Calculated properties

## AsFeTi in Pnma
r2SCAN+rVV10 results
mean atomic volume: 14.0 Å³/atom